First-principles data

PBE+D3(BJ) gives TiSnZrSe6 (Cm) (on the lattice of TiSnPtSe6) a density of states within about 0.2 eV of the Fermi level of 0.239 states/eV per atom.
PBEsol gives LaBi$_2$RuO$_6$ (R3, rhombohedral) a density of states within about 0.2 eV of the Fermi level of 0.491 states/eV per atom, a spin polarisation near the Fermi level of -97.44 % and a largest spin moment on one atom of 0.838 μB.